Calculated properties

CrAl12, (001)-oriented film, ~8 Å thick, outermost Al replaced by Zn; PBEsol; computed electronic band gap 0.00 eV
trigonal Al2Si2P3Br3 (P31m), free-standing 2D crystal, thickness 1 layer; HSE06+D3; computed electronic band gap 3.32 eV
hexagonal Ti2Si (P6_3/mmc), (10-10) face, slab thickness = 11.4 Å; PBEsol; computed electronic band gap 0.00 eV
trigonal Ta3TiC2Sn2 (P3m1), (11-20) face, slab thickness = 6.4 Å; HSE06; computed electronic band gap 0.00 eV
orthorhombic SrPtIn (Pnma), (010) face, slab thickness = 9.1 Å; HSE06; computed electronic band gap 0.00 eV
orthorhombic ordered HfSTe0.5Se0.5 (Imm2); HSE06 (remark: doubtful); computed electronic band gap 0.23 eV
HfTi2N (Cmmm), (100) surface, 6.8 Å film; PBEsol; computed electronic band gap 0.00 eV
trigonal CoCuSn2 (P-3m1), (10-10) face, slab thickness = 3.4 Å; LDA; computed electronic band gap 0.00 eV
Ni2Sn3, (0001)-oriented film, ~11 Å thick, outermost Ni replaced by Pd; HSE12; computed electronic band gap 0.00 eV
tetragonal Zr2AgAl2 (P4/mbm); r2SCAN+SOC; computed electronic band gap 0.00 eV
monoclinic Sc5SiTe5 (C2/m); rev-vdW-DF2; computed electronic band gap 0.00 eV
Ba3PbO4 (Amm2); DSH; computed electronic band gap 3.40 eV
trigonal ZrNb2CN2 (P-3m1); LDA; computed electronic band gap 0.00 eV
tetragonal TiNb (I4/mmm); HSE06; computed electronic band gap 0.00 eV
tetragonal Hf2TiSi2 (P4/mbm), (101) face, slab thickness = 11.3 Å; HSEsol; computed electronic band gap 0.00 eV
rhombohedral ordered Hf0.75Ti0.25S2 (R-3m), free-standing 2D crystal, 2 ML; HSEsol+SOC; computed electronic band gap 1.34 eV